Relaxed structures from a DFT study of these cases:
- a Ge dangling bond (backed by two Si and one Ge) with N in place of the Ge near the interface of SiO2 on relaxed Si0.75Ge0.25(001)
- a Ge dangling bond (backed by two Si and one Ge) near the interface of SiO2 on relaxed Si0.75Ge0.25(001)

They can include metastable forms and reference structures, such as a clean host or a free molecule. Learned potentials proposed many of the starting structures, and made any amorphous part.

A periodic cell (Ge23H3NO72Si112, charge -2), relaxed in HSE06:
211
Lattice="10.9898 0 0 0 10.9898 0 0.0872 0.6446 30.3031" pbc="T T T"
H 2.715 8.366 0.043
O 10.626 5.263 0.137
O 10.908 0.384 0.332
O 3.517 10.975 0.392
Ge 6.604 1.227 0.55
O 5.285 9.143 0.451
Ge 1.717 7.345 0.576
Si 4.69 4.742 0.73
Si 0.956 1.554 0.817
Si 6.56 6.302 0.759
Si 9.859 10.218 0.828
Si 9.484 4.398 0.9
Si 2.74 0.436 1.803
Si 5.764 8.265 1.759
Si 5.597 2.937 1.949
Si 2.878 5.733 1.917
Si 0.111 8.531 1.959
Si 8.2 0.245 2.079
Si 10.829 2.999 2.174
Si 8.21 5.701 2.276
Si 4.147 1.647 3.275
Si 1.444 4.365 3.277
Si 4.209 7.144 3.26
Si 9.687 7.187 3.345
Si 6.942 9.702 3.298
Si 1.547 9.869 3.253
Si 9.537 1.597 3.496
Si 6.934 4.191 3.481
Ge 5.507 0.159 4.62
Ge 0.076 0.185 4.686
Si 2.806 3.007 4.672
Ge 0.061 5.735 4.681
Ge 5.514 5.688 4.7
Si 2.866 8.504 4.665
Si 8.343 8.493 4.747
Si 8.292 2.958 4.902
Ge 6.883 1.531 6.147
Ge 1.452 1.626 6.094
Si 4.137 4.335 6.115
Si 9.699 4.372 6.147
Ge 1.466 7.136 6.082
Ge 6.956 7.084 6.104
Si 4.17 9.832 6.1
Si 9.691 9.83 6.134
Si 2.829 0.217 7.477
Si 8.328 0.199 7.501
Si 0.072 3.001 7.487
Si 5.516 2.969 7.484
Si 2.806 5.718 7.477
Si 8.333 5.721 7.509
Si 0.063 8.477 7.497
Si 5.553 8.487 7.461
Si 9.679 1.627 8.818
Si 1.46 4.338 8.844
Si 6.96 4.309 8.814
Si 4.176 7.111 8.804
Si 1.461 9.833 8.837
Si 6.946 9.824 8.831
Si 4.164 1.61 8.852
Si 9.665 7.127 8.865
Ge 0.07 0.241 10.203
Ge 5.572 0.226 10.223
Si 2.841 2.997 10.217
Si 8.341 2.979 10.201
Ge 0.033 5.683 10.213
Ge 5.551 5.7 10.16
Si 2.835 8.468 10.197
Si 8.303 8.517 10.221
Ge 1.471 1.645 11.642
Si 4.211 4.338 11.596
Si 9.665 4.304 11.636
Ge 1.454 7.077 11.598
Ge 6.936 7.097 11.589
Si 4.19 9.817 11.591
Si 9.642 9.902 11.595
Ge 6.987 1.639 11.655
Si 10.971 8.47 12.866
Si 0.079 3.01 13.046
Si 5.616 3.067 13.009
Si 2.817 5.631 12.966
Si 8.311 5.708 12.956
Si 5.527 8.453 12.976
Si 2.881 11.208 12.961
Si 8.383 0.295 13.078
Si 1.389 9.809 14.141
Si 4.289 1.623 14.298
Si 9.731 7.025 14.255
Si 4.084 7.077 14.291
Si 7.006 9.768 14.277
Si 1.459 4.354 14.419
Si 6.989 4.434 14.432
Si 9.689 1.781 14.514
Si 2.596 8.385 15.553
Si 8.358 8.37 15.618
Ge 0.08 11.152 15.644
Ge 5.685 11.161 15.645
Si 2.828 2.852 15.708
Ge 5.48 5.826 15.747
Ge 10.849 5.558 15.784
Si 8.363 3.233 15.994
Ge 3.735 10.118 16.651
Si 2.03 0.826 16.814
Si 0.795 7.541 16.84
Si 10.151 9.293 16.821
Si 7.164 1.534 16.979
Si 4.278 4.181 17.033
Si 6.881 7.253 17.116
N 8.788 3.902 17.451
O 8.363 0.804 17.863
O 7.408 6.149 18.146
O 6.314 8.441 18.135
H 3.92 9.707 18.105
Si 5.492 2.507 18.224
O 3.443 5.017 18.221
O 9.778 9.677 18.4
O 1.859 0.7 18.488
O 4.407 1.303 18.544
O 1.004 7.35 18.501
Si 8.532 5.05 18.584
Si 8.873 10.846 19.046
O 0.959 4.817 19.143
O 9.724 6.066 19.086
Si 3.029 1.384 19.372
Si 2.488 4.45 19.391
Si 0.271 6.246 19.43
O 2.557 2.886 19.499
Si 6.47 9.033 19.625
O 5.817 3.032 19.731
O 7.537 10.234 19.73
O 7.964 4.512 20.049
O 9.747 0.624 20.199
O 5.029 9.574 20.181
Si 6.552 4.107 20.657
O 6.965 7.933 20.729
O 3.287 0.887 20.882
O 2.92 4.972 20.855
O 5.53 5.35 20.851
O 3.831 7.37 20.877
O 0.537 6.585 21.007
Si 4.119 5.872 21.388
Si 4.227 8.841 21.384
Si 10.339 11.346 21.674
O 0.945 0.527 21.869
O 2.891 9.585 21.895
O 10.065 9.806 22.036
O 6.766 3.401 22.098
Si 2.501 11.152 22.072
Si 6.754 8.003 22.327
Si 0.333 6.466 22.584
O 5.296 8.671 22.614
O 9.596 1.303 22.755
O 6.874 6.521 22.936
O 4.064 5.836 23.007
O 10.09 7.417 22.97
O 10.789 5.035 23.142
O 7.86 8.907 23.063
Si 9.462 8.859 23.165
O 1.677 6.822 23.446
O 2.998 0.583 23.558
Si 6.359 3.044 23.597
O 5.002 2.197 23.721
Si 9.074 1.819 24.186
O 7.498 2.087 24.195
Si 3.025 6.273 24.16
O 6.211 4.425 24.442
Si 6.984 5.846 24.39
Si 9.962 4.759 24.502
Si 3.943 1.371 24.6
O 9.827 3.167 24.601
O 8.541 5.516 24.631
O 9.837 9.269 24.661
O 2.751 4.989 25.092
O 3.732 7.385 25.115
O 9.323 0.75 25.359
O 3.038 2.422 25.422
O 6.34 6.898 25.458
O 4.657 11.42 25.726
O 10.798 5.244 25.795
Si 10.011 10.367 25.787
O 0.61 10.579 25.994
Si 3.131 3.849 26.149
Si 4.985 7.498 26.146
O 5.104 9.034 26.649
O 4.558 4.063 26.882
Si 4.451 10.469 27.031
O 9.349 9.831 27.166
O 2.862 10.338 27.295
O 2.102 3.872 27.369
Si 10.542 5.19 27.377
Si 1.361 10.871 27.391
O 4.745 6.603 27.475
O 1.202 1.443 27.698
O 9.052 5.715 27.737
O 10.667 3.672 27.972
Si 5.087 5.107 27.996
O 0.647 6.194 28.041
O 6.667 4.789 28.114
Si 1.113 2.953 28.221
O 5.05 11.056 28.44
O 0.591 10.032 28.539
Si 10.025 9.552 28.601
Si 7.912 5.494 28.854
O 10.072 8.011 29.024
Si 0.302 7.001 29.408
O 4.423 4.958 29.465
O 7.345 6.867 29.536
H 7.411 2.409 29.623
O 9.222 10.351 29.744
O 1.536 2.982 29.77
O 8.523 4.537 30.028
Si 5.066 11.228 30.081

A periodic cell (Ge23H3NO72Si112, charge +1, net moment 1 μB), relaxed in HSE06:
211
Lattice="10.9898 0 0 0 10.9898 0 0.0872 0.6446 30.3031" pbc="T T T"
H 2.729 8.366 0.09
O 10.622 5.289 0.191
O 10.916 0.39 0.347
O 5.293 9.121 0.436
O 3.517 10.941 0.403
Ge 6.588 1.209 0.533
Ge 1.719 7.337 0.58
Si 4.679 4.73 0.71
Si 0.964 1.563 0.81
Si 6.566 6.275 0.757
Si 9.866 10.211 0.801
Si 9.493 4.384 0.913
Si 5.755 8.249 1.747
Si 2.736 0.413 1.798
Si 5.573 2.916 1.938
Si 2.862 5.712 1.918
Si 0.095 8.511 1.958
Si 8.185 0.227 2.059
Si 10.824 2.982 2.199
Si 8.194 5.671 2.299
Si 1.517 9.856 3.248
Si 4.124 1.633 3.274
Si 1.423 4.354 3.288
Si 4.184 7.128 3.251
Si 9.661 7.171 3.346
Si 6.923 9.69 3.287
Si 9.504 1.578 3.485
Si 6.895 4.17 3.478
Ge 5.475 0.136 4.625
Ge 0.04 0.161 4.689
Si 2.773 2.982 4.683
Ge 0.02 5.712 4.702
Ge 5.471 5.673 4.704
Si 2.831 8.482 4.667
Si 8.301 8.471 4.752
Si 8.246 2.929 4.908
Ge 1.404 1.603 6.094
Si 4.094 4.316 6.114
Ge 1.424 7.12 6.083
Ge 6.907 7.066 6.103
Si 4.126 9.811 6.101
Si 9.646 9.81 6.13
Ge 6.836 1.511 6.152
Si 9.639 4.343 6.158
Si 2.772 0.189 7.491
Si 8.274 0.166 7.513
Si 5.456 2.947 7.5
Si 11.004 2.961 7.505
Si 2.754 5.693 7.489
Si 8.258 5.695 7.53
Si 5.496 8.457 7.48
Si 10.998 8.452 7.508
Si 9.614 1.587 8.839
Si 1.397 4.312 8.843
Si 6.865 4.299 8.843
Si 4.103 7.09 8.818
Si 1.397 9.804 8.848
Si 6.883 9.803 8.837
Si 4.099 1.588 8.857
Si 9.598 7.103 8.864
Si 2.762 2.965 10.232
Si 8.259 2.953 10.208
Ge 5.435 5.676 10.223
Ge 10.956 5.658 10.214
Si 2.761 8.439 10.226
Si 8.23 8.482 10.235
Ge 5.499 11.187 10.234
Ge 10.985 11.175 10.242
Ge 1.404 1.603 11.648
Si 9.587 4.284 11.62
Ge 1.367 7.042 11.617
Ge 6.834 7.1 11.603
Si 4.113 9.799 11.599
Si 9.563 9.835 11.636
Ge 6.897 1.626 11.653
Si 4.065 4.311 11.661
Si 8.203 5.67 12.93
Si 10.908 8.404 12.937
Si 5.511 3.031 13.027
Si 10.964 2.958 13.028
Si 5.428 8.448 13.013
Si 2.809 11.176 12.987
Si 2.648 5.607 13.07
Si 8.28 11.251 13.067
Si 1.319 9.784 14.172
Si 4.192 1.608 14.327
Si 9.547 6.981 14.294
Si 3.989 7.052 14.317
Si 6.9 9.798 14.296
Si 6.875 4.432 14.41
Si 9.618 1.707 14.479
Si 1.276 4.224 14.53
Si 2.528 8.366 15.587
Si 8.254 8.413 15.624
Ge 11.02 11.139 15.675
Ge 5.662 11.243 15.701
Si 2.746 2.808 15.775
Ge 5.407 5.829 15.763
Si 8.408 3.317 15.865
Ge 10.69 5.552 15.932
Ge 3.699 10.111 16.718
Si 10.046 9.316 16.849
Si 1.972 0.795 16.876
N 9.309 4.459 16.915
Si 4.214 4.181 17.032
Si 0.707 7.575 16.975
Si 7.215 1.683 17.072
Si 6.807 7.297 17.102
O 8.457 1.006 17.923
O 7.454 6.138 18.009
O 3.399 5.057 18.186
O 6.302 8.437 18.173
H 3.881 9.67 18.162
Si 5.414 2.515 18.25
Si 8.661 5.159 18.411
O 9.686 9.728 18.405
O 1.813 0.672 18.537
O 4.355 1.283 18.505
O 0.991 7.43 18.596
O 9.754 6.113 19.129
Si 8.865 10.945 19.085
O 0.982 4.886 19.209
Si 2.997 1.388 19.39
O 2.526 2.899 19.406
Si 2.514 4.471 19.407
Si 0.304 6.304 19.545
O 7.958 4.268 19.61
Si 6.476 9.104 19.642
O 7.462 10.377 19.646
O 5.684 3.033 19.761
O 9.767 0.664 20.231
O 5.03 9.611 20.183
Si 6.615 4.086 20.536
O 7.059 8.048 20.734
O 3.064 4.944 20.833
O 5.68 5.396 20.771
O 3.922 7.37 20.848
O 3.292 0.926 20.889
O 0.568 6.647 21.085
Si 4.251 5.878 21.363
Si 4.262 8.846 21.393
Si 10.379 11.311 21.696
O 0.98 0.505 21.877
O 2.92 9.585 21.878
O 10.095 9.747 21.938
O 6.922 3.433 21.981
Si 2.539 11.151 22.09
Si 6.823 8.064 22.342
O 5.346 8.695 22.607
Si 0.396 6.505 22.676
O 9.64 1.211 22.812
O 6.967 6.565 22.896
O 4.158 5.851 22.975
O 10.141 7.434 23.064
O 7.917 8.958 23.1
O 10.873 5.052 23.166
Si 9.523 8.894 23.166
Si 6.43 3.068 23.485
O 1.774 6.86 23.456
O 3.072 0.581 23.55
O 5.08 2.197 23.608
O 7.557 2.139 24.129
Si 3.125 6.285 24.149
Si 9.117 1.819 24.209
O 6.241 4.45 24.31
Si 7.048 5.852 24.343
Si 10.024 4.742 24.51
Si 4.043 1.394 24.556
O 9.923 3.149 24.573
O 8.589 5.472 24.6
O 9.96 9.413 24.598
O 2.812 5.004 25.065
O 3.836 7.39 25.096
O 9.287 0.802 25.437
O 3.141 2.45 25.369
O 6.424 6.889 25.43
O 4.744 11.448 25.696
O 10.836 5.239 25.81
Si 10.053 10.439 25.796
O 0.64 10.706 26.005
Si 3.195 3.862 26.123
Si 5.083 7.513 26.131
O 5.204 9.055 26.612
O 4.618 4.1 26.853
Si 4.512 10.475 26.983
O 9.409 9.799 27.135
O 2.92 10.301 27.217
O 2.167 3.863 27.348
Si 10.583 5.151 27.389
Si 1.439 10.873 27.39
O 4.843 6.634 27.473
O 1.365 1.428 27.796
O 9.094 5.676 27.76
O 10.728 3.625 27.958
Si 5.131 5.126 27.983
O 6.698 4.764 28.141
O 0.684 6.14 28.086
Si 1.194 2.954 28.228
O 5.057 11.054 28.426
O 0.652 10.008 28.515
Si 10.083 9.537 28.57
Si 7.945 5.466 28.864
O 10.106 7.998 29.01
O 4.43 4.979 29.443
Si 0.314 6.981 29.417
H 7.401 2.42 29.625
O 7.38 6.84 29.559
O 9.271 10.343 29.709
O 1.557 3.033 29.801
O 8.549 4.509 30.047
Si 5.061 11.205 30.059
